First-principles data

[r²SCAN+rVV10] B1-phase ZnO with Na occupying 25% and Al occupying 25% of cation sites, stress-free, Zn₂₄Na₁₂Al₁₂O₄₈ SQS supercell, one configuration: volume per cation site = 19.14 Å³